First-principles data

HSEsol gives a sheet of In4TeS3 (remark: doubtful) an IP of 6.13 eV.
DFT-r2SCAN predicts that a nanosheet of Sb<sub>2</sub>SeTe<sub>2</sub> (+2% uniaxial strain along a shortest lattice vector) has an IP of 5.21 eV.
DFT-r2SCAN gives a sheet of HfZrS4 (-1.5% biaxial strain in its plane) an IP of 6.65 eV.
DFT-PBE gives a sheet of Sb2Te3 (-1% biaxial strain in its plane) an IP of 4.94 eV.